Simulation summary

1. RbHS [R3m], Ra incorporated on the Rb sublattice (RaRb), site fraction 1/12: r2SCAN+D3(BJ)+SOC (remark: doubtful: it includes the strain energy of another functional's geometry) substitution energy 0.52 eV
2. hexagonal BaFeO3, Cl incorporated on the Fe sublattice (ClFe) (site 2 of 2), site fraction 1/6: DFT-PBEsol substitution energy 7.02 eV
3. LaNbO4 [I41/a], As incorporated on the Nb sublattice (AsNb), site fraction 1/10: DFT-HSE06 substitution energy 4.76 eV
4. Nb3Te [Pm-3n], P incorporated on the Te sublattice (PTe), site fraction 1/8: MACE-MPA-0 (machine-learned potential) substitution energy -0.61 eV
5. B11 TiAu [P4/nmm], Na incorporated on the Ti sublattice (NaTi), site fraction 1/16: PET-MAD-S 1.6 (machine-learned potential) substitution energy 2.26 eV
6. CsTaP2O8 [C2/m], N substituting for O (site 2 of 3), 1 in 24: r2SCAN+rVV10 (remark: doubtful: it includes the strain energy of another functional's geometry) substitution energy 5.47 eV
7. Pd5Au2Cu [I4/mmm], Pt incorporated on the Pd sublattice (PtPd) (next to 4 Au and 8 Pd), site fraction 1/20: DFT (LDA) (remark: doubtful: it includes the strain energy of another functional's geometry) substitution energy 0.00 eV
8. Pb4Sn3S5Se2 [Cm], Sb incorporated on the Sn sublattice (SbSn) (site 1 of 3), site fraction 1/9: PET-OMat-S (machine-learned potential) substitution energy 0.76 eV
9. GeP, As substituting for P in a sheet, 1 in 18: DFT (LDA) (remark: doubtful: it includes the strain energy of another functional's geometry) substitution energy 0.05 eV
10. Cd2GeAs4 [Pnma], Pb incorporated on the Ge sublattice (PbGe), site fraction 1/4: r2SCAN+rVV10 substitution energy 0.66 eV
11. La2PbTiO6 [R3], Bi substituting for Pb, 1 in 4: PET-OMat-S (machine-learned potential) substitution energy 0.59 eV
12. NiAs-type MgTe [P63/mmc], Cl incorporated on the Te sublattice (ClTe), site fraction 1/36: PET-OMat-S (machine-learned potential) substitution energy -0.94 eV